Calculated properties

Ta in place of one Si atom 2.7 Å below the Si-terminated hexagonal MoSi2(10-11) surface by rev-vdW-DF2 => Ta height above the topmost atoms of the clean surface -2.69 Å, off-site displacement of Ta 0.09 Å, shortest Ta–Mo distance 2.63 Å, shortest Ta–Si distance 2.68 Å, Bader charge on Ta 0.82 e, maximum host-atom displacement Δr_max 0.21 Å
single Ta dopant replacing a host atom 4.0 Å under the Rh(110) surface by rev-vdW-DF2 => Ta height above the topmost atoms of the clean surface -3.89 Å, off-site displacement of Ta 0.06 Å, shortest Ta–Rh distance 2.67 Å, Bader charge on Ta 1.47 e, maximum host-atom displacement Δr_max 0.10 Å
Ta in place of one Cu atom 1.0 Å below the Al-terminated θ-CuAl2(001) surface by rev-vdW-DF2 => Ta height above the topmost atoms of the clean surface -0.75 Å, off-site displacement of Ta 0.42 Å, shortest Ta–Al distance 2.68 Å, shortest Ta–Cu distance 2.72 Å, Bader charge on Ta -0.81 e, maximum host-atom displacement Δr_max 1.03 Å
Ta substituting for one Zr atom at a depth of 4.3 Å in Si-terminated ZrSi2(021), axes c < a < b by rev-vdW-DF2 => Ta height above the topmost atoms of the clean surface -4.37 Å, off-site displacement of Ta 0.07 Å, shortest Ta–Si distance 2.67 Å, Bader charge on Ta 0.91 e, maximum host-atom displacement Δr_max 0.09 Å
single Ta dopant replacing a host atom 4.1 Å under the Cu(111) surface by rev-vdW-DF2 => Ta height above the topmost atoms of the clean surface -4.06 Å, off-site displacement of Ta 0.09 Å, shortest Ta–Cu distance 2.58 Å, Bader charge on Ta 1.02 e, maximum host-atom displacement Δr_max 0.13 Å
substitutional Ta at the Al site 2.1 Å below the Al/Co-terminated CoAl(110) surface by rev-vdW-DF2 => Ta height above the topmost atoms of the clean surface -2.02 Å, off-site displacement of Ta 0.10 Å, shortest Ta–Co distance 2.40 Å, shortest Ta–Al distance 2.87 Å, Bader charge on Ta 0.93 e, maximum host-atom displacement Δr_max 0.10 Å
Ta in place of one Ru atom 4.6 Å below the Ru(10-10) surface by rev-vdW-DF2 => Ta height above the topmost atoms of the clean surface -4.57 Å, off-site displacement of Ta 0.02 Å, shortest Ta–Ru distance 2.68 Å, Bader charge on Ta 1.23 e, maximum host-atom displacement Δr_max 0.06 Å
Ta in place of one Pd atom 3.9 Å below the Pd(100) surface by rev-vdW-DF2 => Ta height above the topmost atoms of the clean surface -3.86 Å, off-site displacement of Ta 0.02 Å, shortest Ta–Pd distance 2.72 Å, Bader charge on Ta 1.55 e, maximum host-atom displacement Δr_max 0.04 Å
single Ta dopant replacing a host atom 4.4 Å under the Mo(110) surface by rev-vdW-DF2 => Ta height above the topmost atoms of the clean surface -4.36 Å, off-site displacement of Ta 0.01 Å, shortest Ta–Mo distance 2.75 Å, Bader charge on Ta 0.54 e, maximum host-atom displacement Δr_max 0.03 Å
single Ta dopant replacing a host atom 2.2 Å under the Nb(110) surface by rev-vdW-DF2 => Ta height above the topmost atoms of the clean surface -2.24 Å, off-site displacement of Ta 0.01 Å, shortest Ta–Nb distance 2.80 Å, Bader charge on Ta 0.01 e, maximum host-atom displacement Δr_max 0.04 Å
Ta_Al in RuAl(100) (Al-terminated, top-plane site) by rev-vdW-DF2 => Ta height above the topmost atoms of the clean surface 0.09 Å, off-site displacement of Ta 0.09 Å, shortest Ta–Ru distance 2.49 Å, shortest Ta–Al distance 2.94 Å, Bader charge on Ta 0.84 e, maximum host-atom displacement Δr_max 0.07 Å
Ta in place of one Ir atom 3.8 Å below the Ir(100) surface by rev-vdW-DF2 (remark: the real surface reconstructs, unlike this one) => Ta height above the topmost atoms of the clean surface -3.77 Å, off-site displacement of Ta 0.00 Å, shortest Ta–Ir distance 2.72 Å, Bader charge on Ta 1.53 e, maximum host-atom displacement Δr_max 0.06 Å
Ta in place of one Si atom 4.4 Å below the Si-terminated C54-TiSi2(111) surface, axes a < b < c by rev-vdW-DF2 (remark: the clean surface is partly reconstructed) => Ta height above the topmost atoms of the clean surface -4.38 Å, off-site displacement of Ta 0.15 Å, shortest Ta–Si distance 2.57 Å, shortest Ta–Ti distance 2.63 Å, Bader charge on Ta 0.31 e, maximum host-atom displacement Δr_max 0.17 Å
Ta substituting for one Ti atom at a depth of 4.0 Å in Al-terminated Al3Ti(110) by rev-vdW-DF2 => Ta height above the topmost atoms of the clean surface -4.03 Å, off-site displacement of Ta 0.00 Å, shortest Ta–Al distance 2.72 Å, Bader charge on Ta -0.71 e, maximum host-atom displacement Δr_max 0.02 Å
Si-terminated TaSi2(10-12) slab with Ta substituted at one Si site 1.9 Å below the surface by rev-vdW-DF2 => Ta height above the topmost atoms of the clean surface -2.00 Å, off-site displacement of Ta 0.20 Å, d_Ta–Ta (Ta atom to closest Ta) 2.66 Å, shortest Ta–Si distance 2.67 Å, Bader charge on Ta 0.50 e, maximum host-atom displacement Δr_max 0.20 Å